- Te2I2Br2 (P1): r²SCAN+rVV10 effective mass of electrons 0.55 m₀
- triclinic GeK₂SSe₂ (P1̄): r²SCAN+rVV10 effective mass of electrons 1.40 m₀
- rhombohedral F₆IrSr (R3̄): DFT-r2SCAN effective mass of electrons 16.00 m₀
- tetragonal Au₃CsK₂ (P4/mmm): DFT-r2SCAN effective mass of electrons 0.27 m₀
- rhombohedral K₆NpO₆ (R3̄): DFT-r2SCAN effective mass of electrons 7.20 m₀
- rhombohedral NaO₆SbY₂ (R3): DFT-r2SCAN effective mass of electrons 0.57 m₀
- triclinic C₁₅H₁₅FN₄O₂S₂ (P1̄): r²SCAN+rVV10 effective mass of electrons 7.50 m₀
- orthorhombic CuLaRaS₃ (Cmcm): r²SCAN+rVV10 effective mass of electrons 0.62 m₀